vdW-DF gives Pb3SnF12 (P4/mmm) (remark: doubtful: it includes the strain energy of another functional's geometry) an energy of mixing from SnF3 and PbF3 in the Fm-3m structure of -100.5 meV/atom.